DFT results

According to rev-vdW-DF2, HfCp(NMe2)3 adsorbed on bare W(110) (coverage 0.88 per nm², intact) (remark: partly dissociated, with a bond stretched by over 18%) has a shortest bond from adsorbate Hf to surface W of 3.03 Å.